First-principles data

SnSb$_{2}$Te$_{3}$ in P-3m1 by r2SCAN+rVV10 → unscreened plasma energy of free electrons 2.88 eV, least unscreened plasma energy over polarisations 2.47 eV, lowest plasmon 16.05 eV, sunlight absorbed by an opaque piece 40 %, daylight through a 10 nm film 10 %, width of hyperbolic range 0.00 eV
Ba-Ag-In compound BaAg$_{10}$In$_{2}$ in Fmmm by DFT (r2SCAN) → electrons per atom (filled shells, Ba 5p) 6.0, band centre from the Fermi level (filled shells, Ba 5p) -13.91 eV, electrons per atom (filled shells, Ag 4d) 9.9, band centre from the Fermi level (filled shells, Ag 4d) -4.91 eV, electrons per atom (filled shells, In 5s) 1.3, band centre from the Fermi level (filled shells, In 5s) -6.14 eV
Rb$_{2}$MnSc$_{2}$S$_{6}$ (rubidium manganese scandium sulfide) in C2/m by DFT (r2SCAN) → magnetisation 0.13 T
NaCaCeBr$_{6}$ (sodium calcium cerium bromide) in P-31c by r2SCAN+U shifted to the HSE06 gap → refractive index at 589 nm (across c) 1.69, refractive index at 589 nm (along c) 1.67